K2Na2OSe in P4mm, -0.8% biaxial strain in the (100) plane | GGA-PBEsol | min. optical phonon freq. at Γ (imag. as negative): -42.47 cm-1 | direction-averaged optical dielectric constant: 3.790 | directionally averaged long-wavelength refractive index: 1.947
GaInZnS4 in I-4, on the lattice of ZnInGaSe4 | r2SCAN+D4 | min. optical phonon freq. at Γ (imag. as negative): 91.75 cm-1 | direction-averaged optical dielectric constant: 5.334 | directionally averaged long-wavelength refractive index: 2.309
Zn2SeCl2 in P-3m1, on the lattice of Zn2SCl2 | rVV10 | min. optical phonon freq. at Γ (imag. as negative): 51.16 cm-1
vanadium monoselenide in P6_3/mmc, -2.4% biaxial strain in the (0001) plane, other dimensions held | MACE-MPA-0 (machine-learned potential) (remark: not the ground state) | min. optical phonon freq. at Γ (imag. as negative): 169.6 cm-1
In2Cu2Zn2TiZr in P-4m2 | SevenNet-0 (machine-learned potential) (remark: doubtful: it relaxed to a cell whose proportions differ from the given one's by over 8%) | min. optical phonon freq. at Γ (imag. as negative): -26.30 cm-1
rock-salt PbSe in Fm-3m, -1.2% uniaxial strain along [111] | r²SCAN | min. optical phonon freq. at Γ (imag. as negative): 28.05 cm-1
InZnRh2 in P4/mmm, on the lattice of Rh2ZnAl | HSE06 | min. optical phonon freq. at Γ (imag. as negative): 171.8 cm-1
CuInSe2 in R-3m | GGA-PBEsol | min. optical phonon freq. at Γ (imag. as negative): 61.64 cm-1
Al4InPAs4 in R3m, +1.5% uniaxial strain along [0001], other dimensions held | r²SCAN | min. optical phonon freq. at Γ (imag. as negative): 44.38 cm-1 | direction-averaged optical dielectric constant: 8.690 | directionally averaged long-wavelength refractive index: 2.948
Cu2SiS3 in Cmc2_1, +2.25% biaxial strain in the (010) plane | r²SCAN | min. optical phonon freq. at Γ (imag. as negative): 69.94 cm-1 | direction-averaged optical dielectric constant: 7.917 | directionally averaged long-wavelength refractive index: 2.814
RhMo2Ti3 in P4/mmm | PET-OMat-S (machine-learned potential) | min. optical phonon freq. at Γ (imag. as negative): 72.12 cm-1
CuRhZr4 in Cmmm | HSE06 | min. optical phonon freq. at Γ (imag. as negative): 86.89 cm-1
Au2AgCuIn2 in P-4m2 | PET-OMat-S (machine-learned potential) | min. optical phonon freq. at Γ (imag. as negative): 46.70 cm-1
AuBa2Sb in P4/mmm | PET-OMat-S (machine-learned potential) | min. optical phonon freq. at Γ (imag. as negative): 12.62 cm-1
Hf2N2S in I4/mmm | WC | min. optical phonon freq. at Γ (imag. as negative): -32.50 cm-1
In3AlSbPAs2 in Cm | PET-MAD-S 1.6 (machine-learned potential) | min. optical phonon freq. at Γ (imag. as negative): 43.29 cm-1